DFT results

When Nb2AcCsO7 (No. 123) is calculated with r²SCAN, the ΔHf is -3.12 eV per atom. We ran r²SCAN on ZrTiIn2 (P4/mmm) and found that its ΔHf is -0.36 eV per atom.